Computed values

HSE06 predicts that a film with its surfaces parallel to the (100) planes of FePtNi (about 8 Å thick (on the ordered crystal's own axes), with Mn for the outermost Fe) has a calculated VBM–CBM gap of 0.00 eV.
PBEsol predicts that a P substitutional on O (3-fold site) in GdNbO4 (C2/c) (1 in 16) has a substitutional energy of 7.23 eV.
LDA gives the neutral Sr vacancy in Sr2NiPoO6 (C2/m) (30-atom cell) a calculated E_LUMO − E_HOMO of 0.000 eV.
WC predicts that MgYCuP2(11-20) (P3m1) (12.0 Å film) has a conduction band minimum below the vacuum level of 3.08 eV.